DFT-LDA predicts that Ba2TeCl2 [P-3m1] has a calculated VBM–CBM gap of 2.8 eV.

optB88-vdW predicts that trigonal Ga3Al3TeSe2S3 [P31m] has a ΔH_mix relative to GaAlTeS (P3m1) and GaAlSeS (P3m1) of -1.136 meV atom⁻¹.

optB88-vdW predicts that monoclinic ZrSe2I2 [C2/m] (+1% biaxial strain parallel to (001)) has a calculated VBM–CBM gap of 1.1 eV.

PBEsol+DMFT gives monoclinic InNiO2 [C2/m] a long-time d-shell moment in the paramagnet (maximum over sites) of 1.040 μB, a maximum equal-time d-shell moment of 1.521 μB and a quasiparticle mass enhancement factor m*/mb of 3.172.

PET-OMat-S (machine-learned potential) predicts that monoclinic YAgS2 [P2/m] has an average volume per atom of 24 Å^3/atom.

TASK gives monoclinic KGaSe2 [C2/c] (+1.6% biaxial strain parallel to (001)) a calculated smallest direct gap of 3.803 eV.

SevenNet-l3i5 (machine-learned potential) predicts that trigonal MgTiTeO6 [P312] has an average volume per atom of 12 Å^3/atom.

GGA-PBEsol gives orthorhombic Al2NP [Pmc2_1] a reciprocal of the direction-averaged inverse hole effective mass of 0.439 m_0, a Hill shear modulus of 63.83 GPa, an isotropic Young's modulus in the Voigt–Reuss–Hill (VRH) scheme of 164.2 GPa, a ν (Hill average) of 0.286 and a Vickers hardness predicted by an empirical model of 9.638 GPa.